Computed values

HSE06 gives tetragonal Ni3Pt4Cu (P4/mmm, #123) (at 2.5 GPa) a theoretical band gap of 0.00 eV.

HSE06 gives α-PuSi2 (remark: not the ground state) a net moment of 1.61 μB per atom.